Calculated properties

Q: What does HSE06 give for AgCu$_2$GaS$_4$ in Pmn2$_1$, no. 31?
A: The D(E) averaged from about 0.4 eV below to about 0.4 eV above E$_F$ is 0.497 states/eV per atom.

Task: estimate the HSE12 result for TaPt$_6$Pb in Amm2, no. 38 (+0.5% isotropic strain within the (100) plane).
Answer: D(E) averaged from about 0.4 eV below to about 0.4 eV above E$_F$ 0.324 states/eV per atom

Task: estimate the PBEsol+SOC result for UNi$_2$B$_2$C in I4/mmm, no. 139.
Answer: D(E) averaged from about 0.4 eV below to about 0.4 eV above E$_F$ 0.980 states/eV per atom, maximum local spin moment 0.807 Bohr magnetons and largest magnitude of the atomic orbital moment μ$_L$ 1.031 Bohr magnetons

Q: What does HSE06 give for Au$_8$Zn$_2$Al in C2/m, no. 12 (-3% (100) biaxial strain, out-of-plane dimension fixed)?
A: The D(E) averaged from about 0.4 eV below to about 0.4 eV above E$_F$ is 0.227 states/eV per atom.

Task: estimate the v2-sregTM result for HfMo$_3$Se$_2$Te$_6$ in P3m1, no. 156 (+1.2% uniaxial strain parallel to [0001]) (remark: doubtful: the run may have ended in a false, metastable or unconverged electronic or spin state).
Answer: D(E) averaged from about 0.4 eV below to about 0.4 eV above E$_F$ 0.253 states/eV per atom

Q: What does PBEsol give for In$_5$GaTe$_8$ in I$\bar{4}$, no. 82 (2 GPa)?
A: The D(E) averaged from about 0.4 eV below to about 0.4 eV above E$_F$ is 0.265 states/eV per atom.

Q: What does SOGGA give for CeWO4 in C2/c?
A: The D(E) averaged from about 0.4 eV below to about 0.4 eV above E$_F$ is 1.439 states/eV per atom, the spin polarization ratio near the Fermi energy is 44.31 % and the maximum local spin moment is 0.583 Bohr magnetons.

Task: estimate the r2SCAN result for Mo$_{12}$Al$_3$Ir in Fm$\bar{3}$, no. 202.
Answer: D(E) averaged from about 0.4 eV below to about 0.4 eV above E$_F$ 0.681 states/eV per atom